Simulation summary

HSE06 + Boltzmann transport with a constant relaxation time gives m-B$_{3}$Ni$_{4}$ (r2SCAN-optimized geometry with lattice parameters b < a < c) (remark: the same calculation in r2SCAN missed its lab check on Hall coefficients for a constant mean free path; a component's sign depends on the scattering that is assumed) an ordinary weak-field Hall coefficient at 295 K (negative if electron-like) (averaged over directions) of 0.472 ×10⁻¹⁰ m³/C. r2SCAN + spin-orbit coupling + Boltzmann transport with a constant mean free path gives LuZn$_{2}$ (space group Imma) (crystal structure from r²SCAN, cell edges a, b, c in order of increasing length) (remark: the same calculation in r2SCAN missed its lab check) an ordinary weak-field Hall coefficient at 295 K (negative if electron-like) (field along a) of -2.15 ×10⁻¹⁰ m³/C, an ordinary weak-field Hall coefficient at 295 K (negative if electron-like) (field along b) of 3.52 ×10⁻¹⁰ m³/C, an ordinary weak-field Hall coefficient at 295 K (negative if electron-like) (field along c) of 1.68 ×10⁻¹⁰ m³/C and an ordinary weak-field Hall coefficient at 295 K (negative if electron-like) (averaged over directions) of 1.02 ×10⁻¹⁰ m³/C.